Calculated properties

| Formula | Symmetry | Case | Method | Result |
|---|---|---|---|---|
| Au2HgGeTe4 | I-42m | +1% uniaxial strain along [100], other dimensions held | PET-MAD-S 1.6 (machine-learned potential) | strain energy E_s 0.537 meV per atom; uniaxial stress (tension positive) 0.557 GPa |
| Ag2ZnGeSeTe3 | Cm | - | r2SCAN+SOC | heat of formation -0.22 eV per atom |